Calculated properties

molybdenum monophosphide in No. 187, O(i) diffusion, at the top of the highest barrier on the 3D diffusion pathway, 1 P and 1 Mo neighboring O by r²SCAN → closest O-P contact 1.59 Å, closest O-Mo contact 1.98 Å, distance between the O atom and the closest P site of the perfect lattice 1.26 Å, O hop length 2.26 Å